With HSE, we obtain for LiY$_{2}$PtO$_{6}$ (space group P2$_{1}$/c) a calculated bandgap energy of 1.12 eV. With r²SCAN, we obtain for TiPdPt$_{2}$ (space group P4/mmm) a shear modulus μ of 115 GPa, a Young's modulus E of 296 GPa, a negative ratio of transverse to axial strain of 0.29, a density of 15.1 g/cm3, a bulk modulus (K) of 239 GPa and a universal anisotropy index A^U of 0.32.